First-principles data

At the r²SCAN+U+rVV10 level, hexagonal CsMnI3 (space group P63/mmc) shows a magnetic moment of 0.00 μB/atom. At the DFT-r2SCAN level, ZrTi2Ni9 (space group R-3m) shows an electron phonon coupling lambda of 0.08, a three lowest branches share of lambda of 15 %, a superconducting temperature of 0.00 K, a superconducting temperature anisotropic of 0.00 K, a Sommerfeld coefficient with phonon enhancement of 7.4 mJ/(K² mol of formula units) and a states of both spins at Fermi level of 0.24 per eV per atom. At the DFT-r2SCAN level, orthorhombic ZnScRhO4 (space group Imma) (temp. 600 K) shows a median free path (heat carriers) of 57 nm, a median speed (heat carriers) of 3.1 km/s and a median lifetime (heat carriers) of 15 ps. At the DFT-r2SCAN level, LiB13C2 (space group Imma) shows a highest polar longitudinal frequency of 1720 cm-1.